Simulation summary

1. Mg2Cd2CaZnSe6 [Cm]: r²SCAN electron effective mass m* 0.18 m₀